First-principles data

Calculations on the etch step (*Si)GeHF2 + H2O(g) → *SiH + GeHF2(OH)(g) (H2O breaking the last Ge-Si back bond) on Si(111), with one H on each top Si atom (1.15 nm² cell) with r2SCAN+rVV10 (remark: not checked against measurements) yield an adsorption energy before reaction (negative if bound) of -0.30 eV, a net reaction energy including product desorption, relative to the separated reactants of 0.12 eV, an energy of the adsorbed products relative to the separated reactants, before desorption of -0.07 eV and a product desorption energy of 0.19 eV.